Simulation summary

crystal & case & theory & remark & result \\
\hline
In$_{2}$O$_{3}$ (amorphous) & In atom (bonded to 5 O; to 6 O without the defect; 2.29 Å from the defect) at an O vacancy holding two H (charge 0; as two H on metals; the missing O was bonded to 3 In; nearest metals In at 2.2 Å, In at 2.3 Å, In at 2.4 Å, In at 3.2 Å and In at 3.2 Å) & HSE06 on r²SCAN geometries & such values missed their lab check, which had only other elements; a learned potential made the glass & ¹¹⁵In quadrupolar coupling constant C_Q 284 MHz \\
a-InZnO (In:Zn = 2:1) & In atom (bonded to 5 O; 3.42 Å from the defect) at interstitial H (charge -1; as a hydroxyl; nearest metals Zn at 2.5 Å, Zn at 2.6 Å, Zn at 2.6 Å, In at 2.7 Å and In at 2.8 Å) & DFT-r2SCAN & such values missed their lab check, which had only other elements; a learned potential made the glass; it may ionize in a larger cell; metals trap two of the electrons, and in HSE06 such forms are almost never as stable as charge +1 & ¹¹⁵In quadrupolar coupling constant C_Q -214 MHz; electric-field-gradient (EFG) asymmetry η 0.25 \\
amorphous indium gallium zinc oxide with an atomic ratio of In:Ga:Zn = 3:1:1 & In atom (bonded to 5 O; 3.70 Å from the defect) at an O vacancy holding one H (charge -1; as H on metal; the missing O was bonded to 2 In and 2 Zn; nearest metals Zn at 1.9 Å, In at 2.2 Å, In at 2.3 Å, Zn at 2.3 Å and Zn at 3.0 Å) & LAK on r²SCAN geometries & such values missed their lab check, which had only other elements; a learned potential made the glass; it may ionize in a larger cell; metals trap two of the electrons, and in HSE06 such forms are almost never as stable as charge +1 & ¹¹⁵In quadrupolar coupling constant C_Q 234 MHz \\
a-InGaO (In:Ga = 2:1) & In atom (bonded to 6 O at 2.10 to 2.31 Å), no defects, quench #8 & DFT-r2SCAN & such values missed their lab check, which had only other elements; a learned potential made the glass & ¹¹⁵In quadrupolar coupling constant C_Q -155 MHz; electric-field-gradient (EFG) asymmetry η 0.81 \\